First-principles data

ordered In0.875Al0.125P0.25Sb0.75 (Pm), Ti dopant on an In site (site 3 of 7), 1 in every 14 substituted; HISS; calculated width of the largest electronic gap close to E_F 0.498 eV; calculated occupied-unoccupied gap 0.498 eV; total magnetization of the cell 1 Bohr magnetons; maximum spin magnetic moment on a single atom 0.941 Bohr magnetons
Cu2SiTe3 (Cm); N12; DOS within ~0.4 eV of E_F 0.180 states/eV per atom